DFT results

Calculations on a Zn atom (bonded to 4 O and 1 H; to 4 O without the defect; 1.84 Å from the defect) at an O vacancy with one H 3.7 Å away (charge -1; as H on metal; the missing O was bonded to 1 Ga and 3 Zn; the metals nearest to the vacant site are Ga at 1.3 Å, Ga at 1.7 Å, Zn at 2.3 Å, Zn at 3.3 Å and Zn at 3.4 Å) in amorphous In-Ga-Zn oxide (In:Ga:Zn = 1:3:6) with r2SCAN (remark: not checked against measurements; a learned potential made the glass; metals trap two of the electrons, and in HSE06 such forms are almost never as stable as charge +1; without the cell's charged background, about 0.2 eV higher per unit of positive charge; with the core hole its sign may differ) yield an initial-state contribution to the Zn 1s binding energy shift from the average over Zn atoms in the defect-free film of 0.18 eV and an initial-state contribution to the Zn 1s binding energy shift, referenced to the same atom with no defect present of 0.14 eV.
With r2SCAN, we obtain for a Zn atom (bonded to 4 O; 3.46 Å from the defect) at an O vacancy (charge 0; the missing O was bonded to 2 Ga and 1 Zn; nearest metals Ga at 1.2 Å, Ga at 1.6 Å, Zn at 2.1 Å, Zn at 2.8 Å and Ga at 3.2 Å) in amorphous gallium zinc oxide with an atomic Ga:Zn ratio of 1:1 (remark: not checked against measurements; a learned potential made the glass; with the core hole its sign may differ) an initial-state contribution to the Zn 1s binding energy shift from the average over Zn atoms in the defect-free film of 0.10 eV and an initial-state contribution to the Zn 1s binding energy shift, referenced to the same atom with no defect present of -0.15 eV.
Calculations on a Zn atom (bonded to 4 O; 2.57 Å from the defect) at an O vacancy (charge +2; the missing O was bonded to 1 Ga and 3 Zn; nearest metals Ga at 2.0 Å, Zn at 2.1 Å, Zn at 2.6 Å, Zn at 2.7 Å and Ga at 3.2 Å) in amorphous gallium zinc oxide with an atomic Ga:Zn ratio of 1:5 with r2SCAN (remark: not checked against measurements; a learned potential made the glass; without the cell's charged background, about 0.2 eV higher per unit of positive charge; with the core hole its sign may differ) yield an initial-state contribution to the Zn 1s binding energy shift from the average over Zn atoms in the defect-free film of 0.53 eV and an initial-state contribution to the Zn 1s binding energy shift, referenced to the same atom with no defect present of 0.26 eV.
Calculations on a Zn atom (bonded to 4 O; 2.97 Å from the defect) at interstitial H (charge +1; as a hydroxyl; nearest metals Zn at 2.3 Å, Zn at 2.4 Å, Zn at 2.8 Å, Zn at 2.8 Å and Zn at 2.8 Å) in amorphous indium zinc oxide with an atomic In:Zn ratio of 1:5 with r2SCAN (remark: not checked against measurements; a learned potential made the glass; without the cell's charged background, about 0.2 eV higher per unit of positive charge; with the core hole its sign may differ) yield an initial-state contribution to the Zn 1s binding energy shift from the average over Zn atoms in the defect-free film of -0.09 eV and an initial-state contribution to the Zn 1s binding energy shift, referenced to the same atom with no defect present of -0.11 eV.